Simulation summary

* hexagonal tantalum(III) nitride (space group No. 187), cleavage through a sheet of Mn on Ta sites in the (10-10) plane, WC-type, 1/4 Mn per primitive surface cell (2.95 per nm²), neutral, cleavage plane between layers spaced 1.70 Å, one side N-terminated, the other Ta-terminated: r2SCAN meta-GGA (remark: not checked against measurements; r2SCAN probably overstates the clean faces' magnetism; the clean faces are a reconstruction, which may need heat to form) E$_{seg}$ per Mn atom (bulk → relaxed cleavage surface, negative values weaken cohesion) -0.05 eV, relative change in relaxed cleavage energy compared with the pristine crystal -0.6 %, ideal work of separation to form two relaxed surfaces 4.15 J m⁻²